Calculated properties

Calculations on neutral Zr(Ga) in GaCoRuZr (space group F-43m, cubic) (32-atom host supercell) with PBEsol yield a density of states N(E) averaged over approximately EF ± 0.4 eV of 0.394 states/eV per atom.
With OFR2, we obtain for neutral S(i) in MnS2 (space group Pm, monoclinic) (24-atom simulation cell, Mn-rich chemical potentials) (remark: doubtful: it includes the strain energy of another functional's geometry) a defect formation enthalpy ΔHf of 2.6 eV.
Calculations on the (110) surface of ScAg8Zn2 (space group C2/m) (11.9 Å film) with r²SCAN yield a nearest-neighbor distance averaged over all atoms of 2.739 angstrom, a vertical distance between the film's topmost and bottommost nuclei of 10.95 angstrom and a shortest interatomic distance of 2.661 angstrom.
Calculations on the (11-20) surface of Mo2NbTiN4 (space group P-6m2, hexagonal) (4.3-Å-thick slab) with HSE06 (remark: doubtful: it includes the strain energy of another functional's geometry) yield a surface formation energy of 2.8 J m-2.
With r²SCAN, we obtain for a (11-20) slab of Gd2O3 (ca. 7 Å thick, outermost gadolinium exchanged for scandium) a valence band maximum below the vacuum level of 5.2 eV.
Calculations on HfZr3Pd2 (space group P4mm) with PET-MAD-S 1.6 (machine-learned potential) yield an E_f of -0.5 eV atom⁻¹.
Calculations on Ti4C3Bi (space group P63/mmc, hexagonal) with WC yield a density of states N(E) averaged over approximately EF ± 0.4 eV of 0.476 states/eV per atom.
Calculations on the (1 0 0) surface of InTi8 (space group I4/mmm, tetragonal) (8.9-Å-thick slab) with r²SCAN yield a density of states N(E) averaged over approximately EF ± 0.2 eV of 1.470 states/eV per atom.
Calculations on orthorhombic FeCaO3 with HSE06 yield a theoretical Eg of 0.0 eV.
With PBEsol, we obtain for Bi2MgEu (space group Fmmm, orthorhombic) a lattice constant a of 6.471 angstrom, a unit-cell edge length b of 6.472 angstrom, a c of 21.94 angstrom, a density of 8.591 g/cc, a nearest-neighbor distance averaged over all atoms of 3.153 angstrom and an average nearest-neighbor distance around Eu (CN = 12) of 3.520 angstrom.
With HSE06, we obtain for Ag(Pt) in BiAlPt2Zr2 (space group Fdd2, orthorhombic) (substitution level 1/8) (remark: doubtful: it includes the strain energy of another functional's geometry) a substitution energy of 3.8 eV.
Calculations on Cd substituting for Au in BaMgAu2Ga (space group I-4m2) (1 in 10) with r²SCAN yield a substitution energy of 1.0 eV.
With TM, we obtain for the (1 1 0) surface of antifluorite Rb2O (space group Fm-3m, cubic) (19.0-Å-thick slab) (remark: doubtful: it includes the strain energy of another functional's geometry) a surface formation energy of 0.3 J m-2.
With r²SCAN, we obtain for BiInSe2 (space group R3m, rhombohedral) a theoretical Eg of 0.7 eV.
With rVV10, we obtain for Ge(Se) (site 4 of 4) in NbSe2 (space group P-6m2, hexagonal) (substitution level 1/24) a density of states N(E) averaged over approximately EF ± 0.4 eV of 0.773 states/eV per atom.
Calculations on the (1 0 1) surface of NiIr4Mo5 (space group P4/mmm, tetragonal) (10.8-Å-thick slab) with SevenNet-0 (machine-learned potential) yield a surface formation energy of 2.9 J m-2.
With PBEsol, we obtain for the (1 0 0) surface of Mo2TaSi6 (space group C2/m, monoclinic) (5.9-Å-thick slab) a surface formation energy of 2.6 J m-2.
With OFR2, we obtain for ScRh2Pt (space group P4/mmm) a density of states N(E) averaged over approximately EF ± 0.4 eV of 0.863 states/eV per atom.
With optB86b-vdW, we obtain for PdIr4Sc5 (space group P4/mmm, tetragonal) (remark: doubtful: it includes the strain energy of another functional's geometry) an E_f of -1.1 eV atom⁻¹.
With HSE06, we obtain for a (111) slab of Rh3Ta (ca. 11 Å thick, outermost rhodium exchanged for zinc) a density of states N(E) averaged over approximately EF ± 0.2 eV of 0.434 states/eV per atom.
With r²SCAN, we obtain for Ni2La2Ca (space group Cmmm, orthorhombic) an E_f of -0.2 eV atom⁻¹.
Calculations on Fe2CoPt2Ni (space group P4mm) with HSE06 yield a net magnetic moment μ of 1.7 μB per atom.
With SevenNet-0 (machine-learned potential), we obtain for Mg4Ca4Si3Ge (space group I4mm, tetragonal) a VRH shear modulus G of 20.64 GPa, a Young's modulus (Voigt–Reuss–Hill average) of 54.93 GPa, an ω_max(Γ) of the simulation cell of 263.1 1/cm, a formation energy referenced to the P4/nmm phases of CaMgGe and CaMgSi of 0.006 meV atom⁻¹, an isotropic Poisson ratio (VRH) of 0.331 and an aggregate compressional wave velocity VP of 5.778 km/s.
Calculations on the (11-20) surface of ZrTa2NbN4 (space group P-6m2) (4.5 Å film) with r²SCAN+D3(BJ) yield a density of states N(E) averaged over approximately EF ± 0.2 eV of 0.616 states/eV per atom.